Computed values

compound, space group, case, theory, surface energy γ [J/m2]
Cu2AuGaTe4, I-42m, "(001) surface, ending in half a plane of Cu over 2 Te", r²SCAN+rVV10, 0.50
BaLa2PdO5, P4/mbm, "(100) surface, ending in La over 2 O", r²SCAN, 1.37
Co2 Pt1 Rh1, P4/mmm, "(111) face, outermost layer Co2 Pt1 Rh1, subsurface Co2 Pt1 Rh1", r²SCAN, 1.94
Ba1 Ca1 P2 Zn1, Cmc2_1, "(100) face, outermost layer Ba1 Ca1 P2 Zn1, subsurface Ba1 Ca1 P2 Zn1", r²SCAN+rVV10, 1.08